First-principles data

At the PBEsol ΔSCF on r2SCAN+rVV10 geometries level, a C atom (bonded to 3 C) of intact adsorbed benzaldehyde on a-Al2O3 (7.2 OH/nm²) (coverage 0.90 per nm²) (remark: not checked against measurements; one small patch, and a learned potential made the glass; the surface is metastable, as it has a lower form; less sure, as electrons probably drifted into a level that the hole pulls down) shows a core-level C 1s binding-energy shift (relative to C bonded to 3 C in gaseous benzaldehyde) of 0.02 eV.

At the hybrid DFT (HSE06) level, interstitial H near the interface of HfO2 on Si(001) (0.6 Å into the Si from interface 1, the upper (001) face of Si against HfO2, bonded to 1 O at charge +1, bonded to 1 Hf + 1 Si at charge -1) (remark: one site in one model; shallow levels aren't counted; its depth differs with its charge) shows a thermodynamically stable charge state across the entire band gap of Si of 1 e.

According to DFT (r2SCAN), N-doped amorphous In-Zn-O (one N_O, In:Zn = 1:2) (charge +1, as N bonded to an O, with O bonded to Zn at 2.04 Å, In at 2.37 Å, In at 2.56 Å, In at 2.59 Å, and N bonded to Zn at 1.99 Å, In at 2.06 Å, In at 2.12 Å) (remark: a learned potential made the glass) has an O–N bond distance of 1.539 Å, an ω_max of the defect (harmonic, host fixed) of 737 cm⁻¹, a Bader charge of that O of -0.89 e and a Bader charge of that N of -0.88 e.

According to RPBE//rev-vdW-DF2, AlCl(ads) on Rh(211) (remark: the same calculation in rev-vdW-DF2 missed its lab check) has a chemisorption or physisorption energy (negative if bound) of -3.50 eV and an E_f [reference phases: Al(s), HCl(g), H2(g)] of -3.16 eV.

According to rev-vdW-DF2, an antiparallel-stacked HfSe2 bilayer (interlayer sliding, AbC AcB → AbC BaC) (under a vertical pressure of 1 GPa, sites lettered from the bottom, anions in capitals) (remark: not checked against measurements; sensitive to the choice of valence shells) has a FK-model line energy of a shear stacking boundary of 0.779 eV/nm, a Frenkel-Kontorova tensile soliton energy of 1.218 eV/nm and a tensile domain wall width (Frenkel-Kontorova model) of 5.74 nm.

According to r2SCAN on r2SCAN+rVV10 geometries, a W atom (in F5W; bonded to 5 F, and to 2 O of the surface) of the adsorbed product of the step O-H* + WF6 → O-WF5* + HF on hydroxylated wurtzite ZnO(0001), with 5.6 bridging OH per nm² (coverage 0.92 per nm²) (remark: the slab has an unscreened polarization field; the product may have lower forms; less sure, as electrons probably drifted into a level that the hole pulls down) has a Bader charge of W with the core hole (hole charge included) of 3.12 e and a number of electrons gained by the adsorbate on core-hole formation from Bader analysis, which overestimates the charge transfer of 0.59.

According to LDA + Kubo-Greenwood on PBEsol geometries, Al randomly substituted for Os in Os2Al3 [I4/mmm] (6.0 per 100 lattice sites, or 15% of the Os sites, atoms at rest, averaged over directions) (remark: not checked against measurements; spin-orbit coupling, which is left out, would probably raise it) has a ρ_res of 231 uOhm cm and a residual electrical resistivity normalized by defect concentration of 38 μΩ cm per % of sites.

At the HSE06-D3(BJ)//r2SCAN+rVV10 level, the reaction NH2* + aniline → NHPh* + NH3 (surface group's replacement) on amorphous Si3N4 with 4.3 NH2 and 4.3 NH per nm² (1.16 nm² cell) (remark: its edge-sharing tetrahedra may be unusually reactive; one patch of a glass that a learned potential made) shows a calculated thin-slab E_g including surface states after reaction and desorption of any gaseous byproduct of 4.38 eV, an energy of the slab's highest occupied state with respect to vacuum after reaction and desorption of any gaseous byproduct of -5.44 eV and a slab LUMO energy relative to vacuum after the reaction step (any gaseous product removed) of -1.06 eV.

According to DD-RSH-CAM, interstitial N in zinc-blende GaP [F-43m] (remark: a lower state may be missing; this method missed its lab check) has an E(+1/0) - E_VBM of 0.51 eV, an E_CBM - E(+1/0) of 1.80 eV, an E(0/−1) - E_VBM of 1.54 eV and an E_CBM - E(0/−1) of 0.77 eV.

At the optB88-vdW//rev-vdW-DF2 level, the (101) surface of WSi2 (tungsten silicide) [I4/mmm] (outer planes as cut: Si/Si/W/Si at depths of 0.0/1.0/2.0/3.0 Å, axes: 3.2 × 3.2 × 7.9 Å) (remark: not checked against measurements) shows an electron work function of 5.7 eV. Measurements on WSi2 (I4/mmm) find a work function of 4.62 eV.

At the DFT-PBEsol level, Cu [Fm-3m] (under a constant hydrostatic pressure of 8 GPa, in tension along [100], other stresses relaxed, stress and strain counted from the hydrostatic state) (remark: not checked against measurements; in r2SCAN an instability sets in before the peak) shows an ideal tensile strength (ITS, first local maximum in true stress) of 37.5 GPa and a nominal tensile strain at the stress maximum of 40 %.

At the scalar-relativistic ωB97M-V level, an isolated pair of neutral Ne and Pt atoms (lowest electronic state found, relative to the separate atoms) (remark: not checked against measurements) shows a V(r = 0.6 Å) of 636.5 eV, a V(r = 0.7 Å) of 368.2 eV and a V(r = 0.8 Å) of 223.1 eV.

According to r2SCAN+rVV10, the reaction MoCl5 → MoCl4* + Cl* at a full inhibitor layer of pyridine (bound by pyridine → pyridine*; 2.5 per nm²), less one molecule per cell, on bare Ru(0001) (1.57 nm² cell) (remark: not checked against measurements) has a ΔE_TS (vs. separated reactants) of -5.89 eV, an energy barrier with respect to the adsorbed state of 0.10 eV, an increase in TS energy caused by the inhibitor, relative to the uninhibited surface, each at its best site of -0.07 eV and an energy of the adsorbed products relative to the separated reactants of -6.35 eV.

According to r2SCAN+rVV10//rev-vdW-DF2, BH2 adsorbed on Ir(111) precovered with 21.3 B per nm² (1.03 nm² cell) (remark: the same calculation in rev-vdW-DF2 missed its lab check on clean surfaces; the search may have missed a lower arrangement of the layer) has a formation energy (reference species: BH3(g), H2(g)) of -2.25 eV and a ΔΔE_ads vs. clean surface (positive = weaker binding) of 0.37 eV.

According to ωB97M-V//r2SCAN+rVV10, the reaction Ru(tmm)(CO)3 → Ru(tmm)(CO)2* + CO (Ru(tmm)(CO)3 = tricarbonyl(trimethylenemethane)ruthenium) at a full inhibitor layer of CF3COOH (bound by CF3COOH + OH* → C2O2F3* + H2O; 3.4 per nm²) on a-SiO2 (4.1 OH/nm²) (1.45 nm² cell) (remark: not checked against measurements; an unconfirmed saddle; one patch of a glass that a learned potential made; the slab has a lower form) has a ΔE_TS (vs. separated reactants) of 1.38 eV, an energy barrier with respect to the adsorbed state of 2.01 eV and an increase in TS energy caused by the inhibitor, relative to the uninhibited surface, each at its best site of 0.55 eV.

According to DLPNO-CCSD(T)/CBS//B3LYP-D4 plus ωB97M-V/SMD solvation, the aqueous reaction HF + GeH3(GeH3) → GeH2F(GeH3) + H2 (undissociated molecules at 1 mol/L in pure water, no explicit solvent) (remark: checked against only a few measurements; the continuum hydrates HF too weakly) has a free-energy change ΔG from reactants to products at 25 °C of -22.3 kJ/mol.